DFT results

When Ac3Zn2MnO9 (space group P-3m1, no. 164) is calculated with r²SCAN+U, the magnetization M is 0.3 μB per atom. When CuSe2O5 (space group Pbcn) is calculated with r²SCAN+U, the magnetization M is 0.0 μB per atom.